Calculated properties

| formula | case | theory | remark | result |
|---|---|---|---|---|
| gas-phase reaction Zr(OMe)4(py) → Zr(OMe)4 + pyridine | py: pyridine | a collision-limit estimate on CCSD(T)//PBE0-D3(BJ) | not checked against measurements | log₁₀ of the upper-bound high-pressure-limit rate coefficient in s⁻¹ at 200 °C 11.1; log₁₀ of the upper-bound high-pressure-limit rate coefficient in s⁻¹ at 300 °C 12.3 |
| gas-phase reaction AlMe2Et → AlMe2 + Et | - | a collision-limit estimate on ωB97M-V//PBE0-D3(BJ) | not checked against measurements | log₁₀ of the upper-bound high-pressure-limit rate coefficient in s⁻¹ at 200 °C -17.9; log₁₀ of the upper-bound high-pressure-limit rate coefficient in s⁻¹ at 300 °C -11.6; log₁₀ of the upper-bound high-pressure-limit rate coefficient in s⁻¹ at 400 °C -7.1 |
| the gas-phase reaction RuBr → Ru + Br | - | a collision-limit estimate on CCSD(T)//PBE0-D3(BJ) | not checked against measurements; spin-orbit coupling is treated only roughly; the program warned about an electronic state | log₁₀ of the upper-bound high-pressure-limit rate coefficient in s⁻¹ at 200 °C -17.5; log₁₀ of the upper-bound high-pressure-limit rate coefficient in s⁻¹ at 300 °C -11.9; log₁₀ of the upper-bound high-pressure-limit rate coefficient in s⁻¹ at 400 °C -7.9 |
| gas-phase reaction [GaH2(vinyl)]2 → 2 GaH2(vinyl) | - | a collision-limit estimate on CCSD(T)//PBE0-D3(BJ) | not checked against measurements | log₁₀ of the upper-bound high-pressure-limit rate coefficient in s⁻¹ at 200 °C 9.0; log₁₀ of the upper-bound high-pressure-limit rate coefficient in s⁻¹ at 300 °C 10.8; log₁₀ of the upper-bound high-pressure-limit rate coefficient in s⁻¹ at 400 °C 12.1 |
| gas-phase reaction TiCl3(NCO) → TiCl3 + NCO | - | a collision-limit estimate on r2SCAN-D4//PBE0-D3(BJ) | not checked against measurements | log₁₀ of the upper-bound high-pressure-limit rate coefficient in s⁻¹ at 200 °C -26.4; log₁₀ of the upper-bound high-pressure-limit rate coefficient in s⁻¹ at 300 °C -18.5; log₁₀ of the upper-bound high-pressure-limit rate coefficient in s⁻¹ at 400 °C -13.0 |
| gas-phase reaction Pd(MeCp)(allyl) → Pd(allyl) + MeCp | - | a collision-limit estimate on ωB97M(2)//PBE0-D3(BJ) | not checked against measurements | log₁₀ of the upper-bound high-pressure-limit rate coefficient in s⁻¹ at 200 °C -16.9; log₁₀ of the upper-bound high-pressure-limit rate coefficient in s⁻¹ at 300 °C -10.4; log₁₀ of the upper-bound high-pressure-limit rate coefficient in s⁻¹ at 400 °C -5.8 |
| gas-phase reaction Ti(OMe)4(NH2Me) → Ti(OMe)4 + MeNH2 | - | a collision-limit estimate on PBE0-D3(BJ) | not checked against measurements; at the collision or kT/h limit | log₁₀ of the upper-bound high-pressure-limit rate coefficient in s⁻¹ at 200 °C 13.0; log₁₀ of the upper-bound high-pressure-limit rate coefficient in s⁻¹ at 300 °C 13.1 |
| gas-phase reaction Ti(NEt2)(OMe)3 → Ti(OMe)3 + NEt2 | - | a collision-limit estimate on ωB97M-V//PBE0-D3(BJ) | not checked against measurements; unsure, as CCSD(T) disagrees | log₁₀ of the upper-bound high-pressure-limit rate coefficient in s⁻¹ at 200 °C -8.8; log₁₀ of the upper-bound high-pressure-limit rate coefficient in s⁻¹ at 300 °C -3.5; log₁₀ of the upper-bound high-pressure-limit rate coefficient in s⁻¹ at 400 °C 0.2 |
| the gas-phase reaction Ir(acnac)3 → Ir(acnac)2 + acnac | acnac: 4-methylamino-3-penten-2-onato | a collision-limit estimate on r2SCAN-D4//PBE0-D3(BJ) | not checked against measurements | log₁₀ of the upper-bound high-pressure-limit rate coefficient in s⁻¹ at 200 °C -11.5; log₁₀ of the upper-bound high-pressure-limit rate coefficient in s⁻¹ at 300 °C -5.7; log₁₀ of the upper-bound high-pressure-limit rate coefficient in s⁻¹ at 400 °C -1.6 |
| the gas-phase reaction Si(vinyl)4 → Si(vinyl)3 + vinyl | - | a collision-limit estimate on ωB97M(2)//PBE0-D3(BJ) | not checked against measurements | log₁₀ of the upper-bound high-pressure-limit rate coefficient in s⁻¹ at 200 °C -25.8; log₁₀ of the upper-bound high-pressure-limit rate coefficient in s⁻¹ at 300 °C -17.9; log₁₀ of the upper-bound high-pressure-limit rate coefficient in s⁻¹ at 400 °C -12.3 |
| gas-phase reaction BCl(NH2)2 → B(NH2)2 + Cl | - | a collision-limit estimate on r2SCAN-D4//PBE0-D3(BJ) | not checked against measurements | log₁₀ of the upper-bound high-pressure-limit rate coefficient in s⁻¹ at 200 °C -38.4; log₁₀ of the upper-bound high-pressure-limit rate coefficient in s⁻¹ at 300 °C -28.7; log₁₀ of the upper-bound high-pressure-limit rate coefficient in s⁻¹ at 400 °C -21.9 |
| gas-phase reaction CdCl2 → CdCl + Cl | - | a collision-limit estimate on r2SCAN-D4//PBE0-D3(BJ) | not checked against measurements | log₁₀ of the upper-bound high-pressure-limit rate coefficient in s⁻¹ at 200 °C -24.6; log₁₀ of the upper-bound high-pressure-limit rate coefficient in s⁻¹ at 300 °C -17.3; log₁₀ of the upper-bound high-pressure-limit rate coefficient in s⁻¹ at 400 °C -12.2 |
| the gas-phase reaction ZnClI → ZnI + Cl | - | a collision-limit estimate on r2SCAN-D4//PBE0-D3(BJ) | not checked against measurements | log₁₀ of the upper-bound high-pressure-limit rate coefficient in s⁻¹ at 200 °C -29.5; log₁₀ of the upper-bound high-pressure-limit rate coefficient in s⁻¹ at 300 °C -21.4; log₁₀ of the upper-bound high-pressure-limit rate coefficient in s⁻¹ at 400 °C -15.7 |
| the gas-phase reaction B(NEtMe)3 → B(NEtMe)2 + NEtMe | - | a collision-limit estimate on ωB97M(2)//PBE0-D3(BJ) | not checked against measurements | log₁₀ of the upper-bound high-pressure-limit rate coefficient in s⁻¹ at 200 °C -29.1; log₁₀ of the upper-bound high-pressure-limit rate coefficient in s⁻¹ at 300 °C -20.3; log₁₀ of the upper-bound high-pressure-limit rate coefficient in s⁻¹ at 400 °C -14.1 |
| gas-phase reaction NbF4(NHtBu) → NbF4 + NHtBu | - | a collision-limit estimate on PBE0-D3(BJ) | not checked against measurements | log₁₀ of the upper-bound high-pressure-limit rate coefficient in s⁻¹ at 200 °C -14.5; log₁₀ of the upper-bound high-pressure-limit rate coefficient in s⁻¹ at 300 °C -8.5; log₁₀ of the upper-bound high-pressure-limit rate coefficient in s⁻¹ at 400 °C -4.2 |
| gas-phase reaction Sc(tBu)3 → Sc(tBu)2 + tBu | - | a collision-limit estimate on CCSD(T)//PBE0-D3(BJ) | not checked against measurements | log₁₀ of the upper-bound high-pressure-limit rate coefficient in s⁻¹ at 200 °C -9.0; log₁₀ of the upper-bound high-pressure-limit rate coefficient in s⁻¹ at 300 °C -3.9; log₁₀ of the upper-bound high-pressure-limit rate coefficient in s⁻¹ at 400 °C -0.3 |
| gas-phase reaction Hf(OH)3 → Hf(OH)2 + OH | - | a collision-limit estimate on r2SCAN-D4//PBE0-D3(BJ) | not checked against measurements | log₁₀ of the upper-bound high-pressure-limit rate coefficient in s⁻¹ at 200 °C -43.2; log₁₀ of the upper-bound high-pressure-limit rate coefficient in s⁻¹ at 300 °C -32.8; log₁₀ of the upper-bound high-pressure-limit rate coefficient in s⁻¹ at 400 °C -25.6 |
| gas-phase reaction PCl2(OMe) → PCl2 + OMe | - | a collision-limit estimate on CCSD(T)//PBE0-D3(BJ) | not checked against measurements | log₁₀ of the upper-bound high-pressure-limit rate coefficient in s⁻¹ at 200 °C -21.5; log₁₀ of the upper-bound high-pressure-limit rate coefficient in s⁻¹ at 300 °C -14.4; log₁₀ of the upper-bound high-pressure-limit rate coefficient in s⁻¹ at 400 °C -9.5 |
| gas-phase reaction In(NH2)(NMe2)2 → In(NMe2)2 + NH2 | - | a collision-limit estimate on ωB97M(2)//PBE0-D3(BJ) | not checked against measurements | log₁₀ of the upper-bound high-pressure-limit rate coefficient in s⁻¹ at 200 °C -15.6; log₁₀ of the upper-bound high-pressure-limit rate coefficient in s⁻¹ at 300 °C -9.8; log₁₀ of the upper-bound high-pressure-limit rate coefficient in s⁻¹ at 400 °C -5.8 |
| gas-phase reaction ZrCl3Br → ZrCl2Br + Cl | - | a collision-limit estimate on r2SCAN-D4//PBE0-D3(BJ) | not checked against measurements | log₁₀ of the upper-bound high-pressure-limit rate coefficient in s⁻¹ at 200 °C -35.8; log₁₀ of the upper-bound high-pressure-limit rate coefficient in s⁻¹ at 300 °C -26.6; log₁₀ of the upper-bound high-pressure-limit rate coefficient in s⁻¹ at 400 °C -20.1 |
| gas-phase reaction [LuH3]2 → 2 LuH3 | - | a collision-limit estimate on ωB97M(2)//PBE0-D3(BJ) | not checked against measurements | log₁₀ of the upper-bound high-pressure-limit rate coefficient in s⁻¹ at 200 °C -9.8; log₁₀ of the upper-bound high-pressure-limit rate coefficient in s⁻¹ at 300 °C -4.7; log₁₀ of the upper-bound high-pressure-limit rate coefficient in s⁻¹ at 400 °C -1.2 |
| the gas-phase reaction AuF → Au + F | - | a collision-limit estimate on r2SCAN-D4//PBE0-D3(BJ) | not checked against measurements | log₁₀ of the upper-bound high-pressure-limit rate coefficient in s⁻¹ at 200 °C -18.9; log₁₀ of the upper-bound high-pressure-limit rate coefficient in s⁻¹ at 300 °C -13.0; log₁₀ of the upper-bound high-pressure-limit rate coefficient in s⁻¹ at 400 °C -8.8 |
| gas-phase reaction Zr(NMe2)2(OH)2 → Zr(NMe2)(OH)2 + NMe2 | - | a collision-limit estimate on r2SCAN-D4//PBE0-D3(BJ) | not checked against measurements | log₁₀ of the upper-bound high-pressure-limit rate coefficient in s⁻¹ at 200 °C -17.5; log₁₀ of the upper-bound high-pressure-limit rate coefficient in s⁻¹ at 300 °C -11.2; log₁₀ of the upper-bound high-pressure-limit rate coefficient in s⁻¹ at 400 °C -6.8 |
| gas-phase reaction Sn(NHtBu)4 → Sn(NHtBu)3 + NHtBu | - | a collision-limit estimate on ωB97M-V//PBE0-D3(BJ) | not checked against measurements | log₁₀ of the upper-bound high-pressure-limit rate coefficient in s⁻¹ at 200 °C -9.9; log₁₀ of the upper-bound high-pressure-limit rate coefficient in s⁻¹ at 300 °C -4.5; log₁₀ of the upper-bound high-pressure-limit rate coefficient in s⁻¹ at 400 °C -0.7 |